r²SCAN+U gives orthorhombic Na2PuF6 (Immm, no. 71) a cell volume per atom of 13.6 Å3/atom.
r²SCAN + SOC predicts that Cs2Hg3I8 (Cm) has a magnitude of the valence-band spin splitting of 0.00 meV, a spin-splitting coefficient α_VB of 0.09 eV Å, a magnitude of the conduction-band spin splitting of 13 meV and a spin-splitting coefficient α_CB of 0.28 eV Å.
DFT (r2SCAN) predicts that orthorhombic YPt6Cu6 (Immm, no. 71) has a DOS at E_F of 0.32 per eV per atom.
DFT (r2SCAN) gives cubic YNiRhIn (F-43m, no. 216) a ⟨V_Bader⟩(Y) of 13.8 Å3, a ⟨V_Bader⟩(Ni) of 16.5 Å3, a ⟨V_Bader⟩(Rh) of 21.6 Å3 and a ⟨V_Bader⟩(In) of 18.6 Å3.
DFT (r2SCAN) gives orthorhombic LiInSeS (I212121, no. 24) a hole effective mass along the a axis of 1.0 m0, a m*_h,b of 1.1 m0 and a m*_h,∥c of 1.2 m0.
DFT (r2SCAN) gives K3Y2PuO6 (C2/m) a calculated E_g^dir of 1.19 eV and a bandgap calculated with spin–orbit coupling (SOC) of 0.99 eV.
r²SCAN+U gives monoclinic NaNiCo3O8 (C2/m, no. 12) a hole effective mass along the a axis of 2.3 m0, a m*_h,b of 3.6 m0 and an effective hole mass along the ab-plane normal of 28 m0.
DFT (r2SCAN) predicts that cubic Mg4Pt7Ga6 (Im-3m, no. 229) has an ω_p of 5.00 eV, a r.m.s. Fermi speed of 6.99 ×10⁵ m/s and an electrical resistivity times electron MFP of 14.2 ×10⁻¹⁶ Ω m².
DFT (r2SCAN) predicts that La2Pd6In (P-3m1) has a cell volume per atom of 20.1 Å3/atom.
DFT (r2SCAN) gives Ti2Pd3Pt3 (P63/mmc) a ⟨V_Bader⟩(Ti) of 9.2 Å3, a ⟨V_Bader⟩(Pd) of 15.7 Å3 and a ⟨V_Bader⟩(Pt) of 17.9 Å3.
DFT (r2SCAN) gives pyrochlore yttrium dititanate (Fd-3m, no. 227) a bulk modulus divided by modulus of rigidity of 1.84, a longitudinal wave velocity of 8.40 km s⁻¹, a transverse speed of sound of 4.71 km s⁻¹, a Debye velocity of 5.25 km s⁻¹, a Θ_D of 688 K and a minimum lattice thermal conductivity of 1.9 W/m·K.
DFT (r2SCAN) gives orthorhombic Hf2Zr3Rh (Cmmm, no. 65) a reflectivity at 450 nm of 53 %, a reflectivity at 550 nm of 56 %, a reflectivity at 633 nm of 60 % and a reflectivity at 650 nm of 61 %.
DFT (r2SCAN) gives monoclinic La2Fe2C2N (C2/m, no. 12) a first-neighbor distance r(Fe–N) of 1.90 Å, a first-neighbor distance r(Fe–C) of 2.01 Å and a first-neighbor distance r(La–N) of 2.54 Å.
DFT (r2SCAN) predicts that Sr2PbO4-type dicadmium stannate has a bulk modulus divided by modulus of rigidity of 2.96, a longitudinal wave velocity of 5.45 km s⁻¹, a transverse speed of sound of 2.63 km s⁻¹, a Debye velocity of 2.96 km s⁻¹, a Θ_D of 377 K and a minimum lattice thermal conductivity of 1.1 W/m·K.
DFT (r2SCAN) predicts that tetragonal Sr2Pt3AgSb4 (P-4m2, no. 115) has a width of the hyperbolic region of 0.00 eV and an average imaginary part of the interband relative permittivity (800–2500 nm) of 30.
In experiments on La(IO3)3 (phase not stated), the formation enthalpy is -334 kcal/mol, or -1.11 eV/atom (298 K). DFT (r2SCAN) predicts that α-La(IO3)3 has a formation energy of -1.06 eV/atom.